Pca2_1 HfO2 (011) slab in vacuum (8 cation layers), polar axis: c, adsorbate: O as peroxide, atoms added per face per cell: 3, cell area: 37 Å² by one-shot HSE06 on r2SCAN+rVV10 orbitals and geometries (remark: not checked against measurements; includes the effect of the field from its faces' net charge; the bare film is only metastable) => energy change on O2 uptake by the bare film to form peroxide, per oxygen atom added (negative if favored) 0.613 eV
a free-standing (001) film of 6 cation layers cut from polar orthorhombic (Pca21) Hf0.5Zr0.5O2, polar axis c, Hf and Zr in alternate planes, 1×2 cell, with 3 × (F⁻ added on the positive face and O replaced by F on the negative face) per 53 Å² cell by PBEsol on r2SCAN+rVV10 geometries (remark: not checked against measurements; includes the effect of the field from its faces' net charge; it may have no barrier to the lower form; rough, as the bare film leaves this phase; only metastable) => energy change relative to the clean slab per surface charge pair added, with HF uptake and H2O release (negative if favourable) -2.057 eV